DFT results

DFT-r2SCAN predicts that hexagonal Cd2SrBr6 in P-62m (remark: doubtful) has a hole conductivity effective mass (directional harmonic mean) of 1.552 m0.